* RuSc on amorphous Al2O3: r²SCAN (remark: a learned potential made the glass) work function of the parted electrode 2.95 eV, unrelaxed work of separation 3.28 J/m²
* orthorhombic K2Se3(110) covered by rutile-type RuO2(110): r²SCAN+rVV10 shortest distance across 2.44 Å, interface dipole 1.58 eV
* cubic TiN(100)/monoclinic MgGeO3(110): r²SCAN+rVV10 with HSE06 band edges (remark: this method failed a lab check: a barrier's change between two metals on one substrate) electron barrier 0.0979 eV, hole barrier 4.49 eV
* LiSr2Ni16 (R3m), (01-12) surface: r²SCAN surface energy 1.67 J/m2
* Fm-3m TiN(100) on Pm-3m BaSnO3(100): r²SCAN+rVV10 with HSE06 band edges (remark: this method failed a lab check: a barrier's change between two metals on one substrate) electron barrier -1.22 eV, hole barrier 3.80 eV
* LaGaBi2 (P6/mmm): r²SCAN+rVV10 net magnetic moment 0.00 μB/atom
* cubic Ge(110) covered by rhombohedral RbDyS2(10-14): r²SCAN+rVV10 work of separation 0.618 J/m², shortest distance across 2.42 Å, interface dipole -1.80 eV
* orthorhombic MoP2(010) covered by hexagonal Mg(10-10): r²SCAN+rVV10 work of separation 2.05 J/m², shortest distance across 2.67 Å, contact potential -1.28 eV